Computed values

## orthorhombic Au6Ag5Ge (space group Immm, orthorhombic), (001) face, film 18.3 angstroms in thickness
HSE results
electron work function: 4.44 eV

## rhombohedral Hf2Ta3V2C7 (space group R3m, rhombohedral), P incorporated on the C sublattice (site 3 of 7), P doping level: 14.3%
mBEEF results
DOS within ~0.4 eV of EF: 0.443 states/eV per atom

## tetragonal RuNiCu4 (space group P4/mmm, tetragonal)
HSE results
atomic volume: 11.9 Å3/atom

## tetragonal LaRhAl5 (space group P4/mmm, tetragonal), Ga incorporated on the Al sublattice (3-fold site), 1 of 20 replaced
mBEEF results
remark: doubtful: it includes the strain energy of another functional's geometry
substitution energy E_sub: 0.00 eV

## tetragonal CdHg2SeTe2 (space group I-4m2, tetragonal), vanadium incorporated on the Cd sublattice, 1 of 5 replaced
DFT-LDA results
remark: doubtful: the moment doesn't fit the electron count, so bands are partly filled on this k-mesh
total spin magnetic moment of the cell: 2.75 μ_B
largest local magnetic moment (spin contribution): 2.788 μ_B

## monoclinic La2NiAgZn (space group P21/m, monoclinic), (001) face, film 6.9 angstroms in thickness
r2SCAN+rVV10 results
electron work function: 3.02 eV

## Ag2ZnSnTe4 (space group I-42m)
r²SCAN results
a: 6.279 angstrom
lattice parameter c: 13.05 angstrom

## IrPdSi (space group F-43m), neutral Ir-on-Si antisite, 48-atom cell
r²SCAN results
DOS within ~0.4 eV of EF: 0.408 states/eV per atom

## orthorhombic NaLiTe (space group Pnma, orthorhombic), (010) face, film 4.6 angstroms in thickness
r²SCAN results
electron affinity: 1.91 eV

## orthorhombic Pt2Co3Cu3 (space group C222, orthorhombic)
GGA-PBEsol results
formation energy per atom: 0.03 eV per atom

## CsLaTe2 (space group R3m), (11-20) surface, 4.7 Å film
PBEsol+D3(BJ) results
remark: doubtful: it includes the strain energy of another functional's geometry
surface energy: 0.54 J m⁻²

## cubic Sr3AlO (space group Pm-3m, cubic), neutral Al vacancy, 40-site supercell
r²SCAN results
average outward movement of the atoms coordinating the defect site: 0.080 angstrom
largest displacement of a host atom: 0.080 angstrom

## CaMgGa2Al, slab cut parallel to the (100) plane, thickness ≈ 11 Å, Sn substituted for the outermost Al
GGA-PBEsol results
electron work function: 3.98 eV

## Cu4Zn8Sn (space group C2/m)
r²SCAN results
a: 9.987 angstrom
lattice parameter b: 8.646 angstrom
lattice parameter c: 4.998 angstrom

## orthorhombic Fe3Ni2 (space group Pmna, orthorhombic)
DFT-LDA results
DOS within ~0.2 eV of EF: 1.175 states/eV per atom
spin polarisation in the vicinity of the Fermi level: -22.86 %
largest local magnetic moment (spin contribution): 2.368 μ_B
experiment: Fe0.6Ni0.4 (alloy, Fm-3m): ordered moment = 2.44 μB (polycrystal, for Fe, 298 K, disordered, neutron scattering)

## orthorhombic Ag2SnTe3 (space group Fdd2, orthorhombic)
optB88-vdW results
remark: doubtful: it includes the strain energy of another functional's geometry
formation energy per atom: -0.08 eV per atom

## tetragonal MgAu2Bi (space group P4/mmm, tetragonal), neutral Au on the Mg site, 32-atom cell, μi = μi(pure element)
r²SCAN results
remark: doubtful
E_form: 1.39 eV

## Sr2InSbO6 (space group P21/c), S substituting for O (site 3 of 3), 1 in 24
GGA-PBEsol results
substitution energy E_sub: 3.48 eV

## tetragonal Hf2RhNiCu2Al2 (space group P-4m2, tetragonal), neutral Ni vacancy, 32-atom cell, μi = μi(pure element)
GGA-PBEsol results
E_form: 1.75 eV

## tetragonal TiNbSn4 (space group I4/mcm, tetragonal), neutral Sn vacancy, 24-site supercell
v2-sregTM results
DOS within ~0.4 eV of EF: 0.680 states/eV per atom

## CoCuAl (space group P21/m)
PBEsol+SOC results
DOS within ~0.2 eV of EF: 0.843 states/eV per atom
largest local magnetic moment (spin contribution): 1.367 μ_B
maximum absolute m_orb over all atomic sites: 0.086 μ_B

## orthorhombic Co6Fe3AlIn2 (space group Immm, orthorhombic)
r²SCAN results
atomic volume: 12.5 Å3/atom

## PtN2 (space group Pa-3), Na substituting for Pt, 1 in 8
r2SCAN-L results
remark: doubtful: it includes the strain energy of another functional's geometry
substitution energy E_sub: 1.55 eV

## MnAl, slab cut parallel to the (100) plane, thickness ≈ 8 Å, indices referred to the ordered cell, In substituted for the outermost Al
r²SCAN results
magnetization M: 1.69 Bohr magnetons per atom